V2CoNi4 (C2/m) by r2SCAN meta-GGA (remark: the magnetic order is undecided) → net magnetic moment μ 0.18 μB/atom